First-principles data

triphylite (FeLiO₄P), temperature: 300; Boltzmann equation in the hybrid HSE06 (remark: without scattering by spins); orientationally averaged κph at T = 300 K from the BTE with HSE06 force constants: 2.57 W m-1 K-1; HSE06 Boltzmann-transport lattice thermal conductivity κl along the poorest-conducting direction at 300 K: 1.81 W m-1 K-1; ratio of κL along the most conductive direction to that along the least conductive at 300 K (Boltzmann transport, HSE06): 1.86